When tetragonal LaC2 (I4/mmm) is calculated with SevenNet-0 (machine-learned potential), the lowest q = 0 optical phonon frequency ν_opt (minus sign if imaginary) is 184.6 cm⁻¹. We ran DFT (PBEsol) on CoPd₅ (P-62m) (+1.5% biaxial strain in the (10-10) plane) and found that its lowest q = 0 optical phonon frequency ν_opt (minus sign if imaginary) is 96.02 cm⁻¹.